According to harmonic transition-state theory on rev-vdW-DF2, the reaction Ir(acac)2* → Ir(acac)* + acac* on Si-terminated IrSi(011) (axes b < a < c) (acac: acetylacetonate) (remark: this method missed its lab check on barriers) has a log10 of the forward rate constant in s⁻¹ (200 °C) of 7.5, a log10 of the forward rate constant in s⁻¹ (300 °C) of 8.5, a log10 of the forward rate constant in s⁻¹ (400 °C) of 9.1 and a log10 of the backward rate constant in s⁻¹ (300 °C, per site at unit coverages) of 6.2.
At the harmonic transition-state theory on rev-vdW-DF2 level, the reaction C2* → 2 C* on Ni-terminated δ-Ni2Si(100) (axes b < a < c) (remark: this method missed its lab check on barriers; the surface itself rearranges) shows a log10 of the forward rate constant in s⁻¹ (200 °C) of -10.2, a log10 of the forward rate constant in s⁻¹ (300 °C) of -6.2, a log10 of the forward rate constant in s⁻¹ (400 °C) of -3.3 and a log10 of the backward rate constant in s⁻¹ (300 °C, per site at unit coverages) of 3.5.
At the harmonic transition-state theory on RPBE//rev-vdW-DF2 level, the reaction cyclo[C(CH)CHCHCHCH]* → cyclo[C(C)CHCHCHCH]* + H* on Rh(211) shows a log10 of the forward rate constant in s⁻¹ (200 °C) of 11.5, a log10 of the forward rate constant in s⁻¹ (300 °C) of 11.8, a log10 of the forward rate constant in s⁻¹ (400 °C) of 12.0 and a log10 of the backward rate constant in s⁻¹ (300 °C, per site at unit coverages) of 7.4.
At the harmonic transition-state theory on r2SCAN+rVV10//rev-vdW-DF2 level, the reaction Ti(C2H5)F3* → TiF3* + C2H5* on Al-terminated Al3Ti(110) (remark: the same calculation in rev-vdW-DF2 missed its lab check on barriers) shows a log10 of the forward rate constant in s⁻¹ (200 °C) of 4.1, a log10 of the forward rate constant in s⁻¹ (300 °C) of 5.8 and a log10 of the forward rate constant in s⁻¹ (400 °C) of 7.1.
At the harmonic transition-state theory on RPBE//rev-vdW-DF2 level, N–Si bond scission in SiN* to give N* and Si* on Al-terminated γ-TiAl(110) shows a log10 of the forward rate constant in s⁻¹ (200 °C) of 9.4, a log10 of the forward rate constant in s⁻¹ (300 °C) of 10.0, a log10 of the forward rate constant in s⁻¹ (400 °C) of 10.4 and a log10 of the backward rate constant in s⁻¹ (300 °C, per site at unit coverages) of 9.2.
At the harmonic transition-state theory on RPBE//rev-vdW-DF2 level, CH2CH* → CH2C* + H* on Al/Ir-terminated IrAl(110) shows a log10 of the forward rate constant in s⁻¹ (200 °C) of 7.0, a log10 of the forward rate constant in s⁻¹ (300 °C) of 8.1, a log10 of the forward rate constant in s⁻¹ (400 °C) of 8.8 and a log10 of the backward rate constant in s⁻¹ (300 °C, per site at unit coverages) of 6.4.
At the harmonic transition-state theory on r2SCAN+rVV10//rev-vdW-DF2 level, the formation of surface-bound ethylcyclopentadienyl and SiH3 from adsorbed cyclo[C(CH2CH3)(SiH3)CHCHCHCH] on the mixed Ni–Si termination of NiSi(111) (remark: the same calculation in rev-vdW-DF2 missed its lab check on barriers; a much lower path may exist; only an estimate, as no saddle converged) shows a log10 of the forward rate constant in s⁻¹ (200 °C) of -2.9, a log10 of the forward rate constant in s⁻¹ (300 °C) of 0.3, a log10 of the forward rate constant in s⁻¹ (400 °C) of 2.6, a log10 of the backward rate constant in s⁻¹ (300 °C, per site at unit coverages) of -12.0 and a log10 of the reaction probability per collision from the gas (300 °C) of -1.4.
According to harmonic transition-state theory on rev-vdW-DF2, Al(C2H5)Cl* → AlCl* + C2H5* on Al/Sc-terminated Al3Sc(111) (remark: this method missed its lab check on barriers) has a log10 of the forward rate constant in s⁻¹ (200 °C) of 0.7, a log10 of the forward rate constant in s⁻¹ (300 °C) of 2.6, a log10 of the forward rate constant in s⁻¹ (400 °C) of 4.0 and a log10 of the backward rate constant in s⁻¹ (300 °C, per site at unit coverages) of 6.0.
According to harmonic transition-state theory on optB88-vdW//rev-vdW-DF2, the elementary step HCN* + * → CN* + H* on Ru(10-15) (remark: the same calculation in rev-vdW-DF2 missed its lab check on barriers) has a log10 of the forward rate constant in s⁻¹ (200 °C) of 10.6, a log10 of the forward rate constant in s⁻¹ (300 °C) of 11.1, a log10 of the forward rate constant in s⁻¹ (400 °C) of 11.5, a log10 of the backward rate constant in s⁻¹ (300 °C, per site at unit coverages) of 6.2 and a log10 of the reaction probability per collision from the gas (300 °C) of 0.0.
At the harmonic transition-state theory on rev-vdW-DF2 level, the reaction CO* → C* + O* on Si-terminated CoSi2(111) precovered with 3.6 CO per nm² (surface cell area 1.12 nm²) (remark: this method missed its lab check on clean surfaces' barriers) shows a log10 of the forward rate constant in s⁻¹ (200 °C) of -10.8, a log10 of the forward rate constant in s⁻¹ (300 °C) of -6.8, a log10 of the forward rate constant in s⁻¹ (400 °C) of -4.0, a log10 of the backward rate constant in s⁻¹ (300 °C, per site at unit coverages) of 8.1 and a log10 of the reaction probability per collision from the gas (300 °C, if the layer doesn't block it) of -15.3.
According to harmonic transition-state theory on r2SCAN+rVV10//rev-vdW-DF2, dissociation of adsorbed HCHO into CH2* and O* on Al-terminated RuAl(100) (remark: the same calculation in rev-vdW-DF2 missed its lab check on barriers) has a log10 of the forward rate constant in s⁻¹ (200 °C) of 3.8, a log10 of the forward rate constant in s⁻¹ (300 °C) of 5.5, a log10 of the forward rate constant in s⁻¹ (400 °C) of 6.6, a log10 of the backward rate constant in s⁻¹ (300 °C, per site at unit coverages) of 1.6 and a log10 of the reaction probability per collision from the gas (300 °C) of 0.0.
At the harmonic transition-state theory on rev-vdW-DF2 level, Zn(C2H5)* dissociation into Zn* and C2H5* on Co(0001) (remark: this method missed its lab check on barriers) shows a log10 of the forward rate constant in s⁻¹ (200 °C) of 4.0, a log10 of the forward rate constant in s⁻¹ (300 °C) of 5.3, a log10 of the forward rate constant in s⁻¹ (400 °C) of 6.3 and a log10 of the backward rate constant in s⁻¹ (300 °C, per site at unit coverages) of 5.4.
At the harmonic transition-state theory on RPBE//rev-vdW-DF2 level, the reaction H2* → 2 H* on Si/Ti-terminated Ti5Si3(0001) (remark: the program warned about an electronic state; its magnetic state may differ from rev-vdW-DF2's; the saddle is mainly another motion than the bond's breaking) shows a log10 of the forward rate constant in s⁻¹ (200 °C) of 11.4, a log10 of the forward rate constant in s⁻¹ (300 °C) of 11.6 and a log10 of the forward rate constant in s⁻¹ (400 °C) of 11.7.
According to harmonic transition-state theory on optB88-vdW//rev-vdW-DF2, the reaction Al(EtCp)Cl2* → Al(EtCp)Cl* + Cl* on Al/Co-terminated CoAl(110) (remark: the same calculation in rev-vdW-DF2 missed its lab check on barriers) has a log10 of the forward rate constant in s⁻¹ (200 °C) of 11.4, a log10 of the forward rate constant in s⁻¹ (300 °C) of 11.6, a log10 of the forward rate constant in s⁻¹ (400 °C) of 11.8, a log10 of the backward rate constant in s⁻¹ (300 °C, per site at unit coverages) of 10.5 and a log10 of the reaction probability per collision from the gas (300 °C) of 0.0.
At the harmonic transition-state theory on r2SCAN+rVV10//rev-vdW-DF2 level, the decomposition of adsorbed SiClOC(CH3)(CHC(CH3)(O)) to adsorbed acetylacetonate and adsorbed SiCl on the silicon-terminated (011) surface of PtSi (indexed with b < a < c) (acac: acetylacetonate) (remark: the same calculation in rev-vdW-DF2 missed its lab check on barriers; the barrier may be too low, as DFT didn't follow the whole path) shows a log10 of the forward rate constant in s⁻¹ (200 °C) of -4.9, a log10 of the forward rate constant in s⁻¹ (300 °C) of -1.4, a log10 of the forward rate constant in s⁻¹ (400 °C) of 1.1 and a log10 of the backward rate constant in s⁻¹ (300 °C, per site at unit coverages) of 4.1.
At the harmonic transition-state theory on RPBE//rev-vdW-DF2 level, the reaction CH3NCH* → CH3N* + CH* on N/Ti-terminated TiN(100) shows a log10 of the forward rate constant in s⁻¹ (200 °C) of -4.8, a log10 of the forward rate constant in s⁻¹ (300 °C) of -1.7, a log10 of the forward rate constant in s⁻¹ (400 °C) of 0.5 and a log10 of the backward rate constant in s⁻¹ (300 °C, per site at unit coverages) of 6.7.